Rb₂Te₅ (C2/m) was studied in r2SCAN, where its K0 equals 15 GPa.

Within HSE06, AlBNAs (R3m) (-3% biaxial strain in the (11-20) plane) is found to have a calculated direct band gap of 1.591 eV.